DFT (PBEsol) predicts that Ca<sub>2</sub>PdIrIn (space group Pmmm, No. 47) has an energy relative to the Pmmn ordering with 0% unlike pairs of -3.160 meV atom⁻¹.

evGW0@r²SCAN predicts that ordered W<sub>0.75</sub>Mo<sub>0.25</sub>O<sub>3</sub> (space group I4mm, No. 107) (+2.4% [100] uniaxial strain) has a calculated min. direct gap of 1.112 eV and a median optical excitation energy of 5.141 eV.

HSE06 hybrid DFT predicts that CaNiO (space group P4<sub>2</sub>/mmc, No. 131) has a single-crystal elastic constant C44 of 35.49 GPa, a VRH Poisson's ratio of 0.278, a longitudinal wave speed c<sub>L</sub> in a polycrystal of 6.254 km s⁻¹, an aggregate shear-wave velocity V<sub>S</sub> of 3.469 km s⁻¹ and a θ<sub>D</sub>^el of 470.7 K.

r2SCAN meta-GGA predicts that ScAg<sub>2</sub>InS<sub>4</sub> (space group P2/m, No. 10) has a theoretical density of 4.509 g/cc, a mean nearest-neighbor separation of 2.412 Å, an a-axis lattice constant of 6.695 Å, a unit-cell edge length b of 3.775 Å, a c-axis lattice parameter of 7.413 Å and a lattice parameter β (conventional cell) of 98.07 °.

DFT (PBEsol) predicts that TiAlRu (space group Pmma, No. 51) has a θ<sub>D</sub>^el of 426.9 K.

DFT (PBEsol) gives HfBi (space group P6<sub>3</sub>/mmc, No. 194) an average volume per atom of 25 Å³/atom.

DFT (PBEsol) predicts that ZrMnPt<sub>2</sub> (space group Pmmm, No. 47) (remark: not the ground state) has an average volume per atom of 15 Å³/atom.

r²SCAN+rVV10 predicts that MnCoNi<sub>14</sub> (space group Amm2, No. 38) has a density of states within about 0.4 eV of the Fermi energy of 1.046 states/eV per atom, a spin polarization around the Fermi energy of -72.27 % and a largest local spin magnetic moment μ<sub>spin</sub> of 3.544 μB.

DFT-LDA predicts that PdNi (space group Cmcm, No. 63) (spin-unpolarized) has a density of states within about 0.4 eV of the Fermi energy of 2.286 states/eV per atom.

MS-B86bl predicts that HgNiC<sub>4</sub>N<sub>4</sub>S<sub>4</sub> (space group I-4, No. 82) has a magnetization M of 0.1 μ_B/atom.

DFT-LDA gives Fe<sub>2</sub>CoAlC (space group P4/mmm, No. 123) (remark: doubtful) an average volume per atom of 10 Å³/atom.

HSE06+D3(BJ) gives PAt3 (space group R-3) (on the lattice of AsAt3) a calculated min. direct gap of 2.043 eV.

PBEsol+DMFT gives RbCrTe<sub>2</sub>O<sub>8</sub> (space group P-3, No. 147) a largest long-lived d-shell local moment in the paramagnetic state of 2.905 μB and a max. instantaneous d moment of 3.052 μB.

vdW-DF-cx gives TiBrI2 (space group Ama2) (+3% uniaxial strain along [010]) (remark: doubtful: the k-mesh, or the interpolation on it, may be too coarse) a magnetization M of 0.1 μ_B/atom.

PET-OMAD-S (machine-learned potential) gives SrNiSO6 (space group P312) (+1% biaxial strain in the (0001) plane, other dimensions held) an elastic strain energy of 2.557 meV atom⁻¹ and a direction-averaged in-plane stress σ<sub>ip</sub> (positive for tension) of 3.535 GPa.

r2SCAN meta-GGA gives CrPd<sub>12</sub> (space group Im-3, No. 204) (remark: not the ground state) a magnetization M of 0.0 μ_B/atom.

DFT (PBEsol) gives P2-NaCoO<sub>2</sub> (remark: doubtful: two programs disagree under PBEsol) a calculated electronic band gap of 0.9 eV.

DFT (PBEsol) predicts that Mn2RuGa (space group P4/mmm) (remark: not the ground state; without LO-TO splitting) has a highest Γ-point phonon frequency of 283 cm⁻¹.

vdW-DF-C09 predicts that SrBaZrVO<sub>6</sub> (space group F-43m, No. 216) has a magnetization M of 0.1 μ_B/atom.

r2SCAN meta-GGA gives Ca3Ga4Sn2 (space group C2/m) an average volume per atom of 25 Å³/atom.

r2SCAN meta-GGA gives ReFe2Al (space group F-43m) (on the lattice of MnFe2Al) a density of states within about 0.2 eV of the Fermi energy of 0.941 states/eV per atom, a Fermi-surface average of v<sub>F</sub> of 2.717 10⁵ m/s, a spin polarization around the Fermi energy of 21.07 %, a shear modulus (VRH average) of 72.54 GPa, a Hill Young's modulus E<sub>H</sub> of 195.4 GPa and a single-crystal elastic constant C11 of 250.4 GPa.

DFT (PBEsol) predicts that AlTi<sub>2</sub>NbN<sub>4</sub> (space group R3m, No. 160) has an average volume per atom of 9 Å³/atom.

DFT (PBEsol) gives Ni<sub>6</sub>Ga<sub>2</sub>Cd (space group C2/m, No. 12) a density of states within about 0.2 eV of the Fermi energy of 0.898 states/eV per atom.

PET-OMat-S (machine-learned potential) predicts that ErNiAs (space group F-43m, No. 216) has a shear modulus (VRH average) of 64.25 GPa, a Hill Young's modulus E<sub>H</sub> of 161.9 GPa, a single-crystal elastic constant C11 of 211.6 GPa, a single-crystal elastic constant C12 of 62.87 GPa, a single-crystal elastic constant C44 of 58.26 GPa and a VRH Poisson's ratio of 0.260.